First-principles data

* Ag2TeBr6 (R-3): r²SCAN+D4 ρ 5.12 g/cm^3, energy relative to the most stable decomposition products 4 meV per atom
* SrIr4Bi12 (Im-3): r²SCAN+rVV10 ρ 11.98 g/cm^3, energy relative to the most stable decomposition products 7 meV per atom, cohesive energy E_c 3.87 eV per atom, DOS(E_F) 0.31 per eV per atom
* marcasite-type nickel diantimonide: DFT-r2SCAN ρ 7.90 g/cm^3, energy relative to the most stable decomposition products -23 meV per atom, cohesive energy E_c 3.42 eV per atom, DOS(E_F) 0.42 per eV per atom [experimental value: density = 8.01 g/cm³ (marcasite, 298 K)]
* Tb2CuGe4O12 (P-1): DFT-HSE06 ρ 5.63 g/cm^3, energy relative to the most stable decomposition products 0 meV per atom
* rhombohedral antimony(III) selenide: rev-vdW-DF2 ρ 5.89 g/cm^3, DOS(E_F) 0.003 per eV per atom [experimental value: Sb2Se3 (orthorhombic, Pnma): density = 5.84 g/cm³]
* Sr2Cu6P5 (I4/mmm): DFT-PBEsol ρ 5.93 g/cm^3, energy relative to the most stable decomposition products 3 meV per atom, DOS(E_F) 0.20 per eV per atom
* Na8TbPaMo8O32 (I-4): DFT-r2SCAN ρ 4.13 g/cm^3, energy relative to the most stable decomposition products -6 meV per atom
* YSi3 (I4/mmm): revTPSS ρ 4.18 g/cm^3, DOS(E_F) 0.35 per eV per atom
* La3BiS6 (P2_1/m): DFT-r2SCAN ρ 5.46 g/cm^3, energy relative to the most stable decomposition products 14 meV per atom, cohesive energy E_c 5.15 eV per atom
* Hf20Ag3PbSn12 (P-31m): DFT-r2SCAN ρ 12.05 g/cm^3, energy relative to the most stable decomposition products 22 meV per atom, cohesive energy E_c 5.33 eV per atom, DOS(E_F) 0.66 per eV per atom
* Ca3Mg4Au4 (Immm): DFT-r2SCAN ρ 6.63 g/cm^3, energy relative to the most stable decomposition products 11 meV per atom, cohesive energy E_c 3.09 eV per atom, DOS(E_F) 0.43 per eV per atom
* struvite-type TlMgAsO4·6H2O: r²SCAN+rVV10 ρ 3.30 g/cm^3, energy relative to the most stable decomposition products -1 meV per atom, cohesive energy E_c 3.85 eV per atom
* ordered Ga0.5Al1.5O3 (R-3): r²SCAN+rVV10 ρ 4.69 g/cm^3, energy relative to the most stable decomposition products 10 meV per atom, cohesive energy E_c 6.19 eV per atom
* Mn5Si3-type pentaniobium trisilicide: DFT-PBEsol ρ 7.15 g/cm^3, energy relative to the most stable decomposition products 92 meV per atom, DOS(E_F) 0.60 per eV per atom [experimental value: density = 7.05 g/cm³ (hexagonal, stabilized by carbon, nitrogen and boron)]
* Ba3Pt (Cmmm): DFT-r2SCAN ρ 4.86 g/cm^3, energy relative to the most stable decomposition products 52 meV per atom, cohesive energy E_c 3.47 eV per atom, DOS(E_F) 0.88 per eV per atom
* UPt (Cmcm): DFT-r2SCAN ρ 15.70 g/cm^3, energy relative to the most stable decomposition products -78 meV per atom, cohesive energy E_c 6.42 eV per atom, DOS(E_F) 1.18 per eV per atom